First-principles data

Calculations on rhombohedral ordered Zr<sub>0.25</sub>Ti<sub>0.75</sub>Te<sub>2</sub> [R-3m, no. 166] with HSE06+D3(BJ) (remark: doubtful) yield a density of states within about 0.4 eV of the Fermi energy of 0.274 states/eV per atom.
With mBEEF, we obtain for tetragonal Pd<sub>6</sub>NiAu [P4/mmm, no. 123] (spins ferromagnetic) a density of states within about 0.4 eV of the Fermi energy of 0.977 states/eV per atom, a degree of spin polarisation around E<sub>F</sub> of -40.43 % and a highest spin magnetic moment among all atomic sites of 1.146 Bohr magnetons.
Calculations on monoclinic Na<sub>4</sub>CdZnSn<sub>2</sub> [C2/m, no. 12] with PBEsol yield a Debye temperature from elastic constants of 211.3 K.
Calculations on tetragonal K<sub>4</sub>WO<sub>5</sub> [I4, no. 79] with PBEsol yield a formation energy per atom of -1.98 eV/atom.
With HSE06, we obtain for infinite-layer CaCuO<sub>2</sub> (+5.4% shear strain between [001] and [100]) a calculated bandgap of 0.00 eV. In the lab, unstrained CaCuO2 (P4/mmm) shows a band gap of 1.5 eV.
Calculations on tetragonal Zr<sub>2</sub>W<sub>3</sub>TiC<sub>6</sub> [P4mm, no. 99] with SG4 yield a formation energy per atom of -0.37 eV/atom.
Calculations on monoclinic IrTi<sub>7</sub> [P2/m, no. 10] with AM05 (remark: doubtful: it includes the strain energy of another functional's geometry) yield a formation energy per atom of -0.21 eV/atom.
With r2SCAN, we obtain for monoclinic OsGaO<sub>4</sub> [P2<sub>1</sub>/c, no. 14] (+1% biaxial strain in the (100) plane) a calculated bandgap of 0.00 eV.